| formula | space group | functional | remark | formation energy referenced to the Fm-3m phases of CaS and CaO [meV per atom] |
|---|---|---|---|---|
| Ca4SO3 | Pm-3m | DFT-LDA | doubtful: it includes the strain energy of another functional's geometry | 267.2 |
| Ca4S3O | Pm-3m | PET-OMAD-S (machine-learned potential) | doubtful: the cell and its end members may not have kept one structure | 178.4 |